formula & space group & theory & CBM effective mass [m0] \\
\hline
SrSiS2F2 & Pmn21 & DFT-LDA & 0.51 \\